Calculated properties

With DFT (r2SCAN), we obtain for an SnS-type monolayer of SnS (at -2% biaxial strain, in a form with the cell's two metals shifted opposite ways, on the polar form's lattice) (remark: not checked against measurements) a total-energy difference E − E(polar) of 82.40 meV per 4-atom cell.

Calculations on single-layer SnSe with the SnS-type structure (at +2% strain along the armchair axis with the other axis held, in a form with the polar displacement turned along the zigzag axis, on the polar form's lattice) with r2SCAN+rVV10 (remark: not checked against measurements) yield a total-energy difference E − E(polar) of 113.04 meV per 4-atom cell.

Calculations on single-layer SnTe with the SnS-type structure (in a form with no polar shift, on the polar form's lattice) with HSE06 on r2SCAN+rVV10 geometries (remark: not checked against measurements) yield a total-energy difference E − E(polar) of 18.29 meV per 4-atom cell.

Calculations on single-layer GeSe with the SnS-type structure (in a form with no polar shift, on the polar form's lattice) with DFT-PBEsol (remark: not checked against measurements) yield a total-energy difference E − E(polar) of 31.29 meV per 4-atom cell.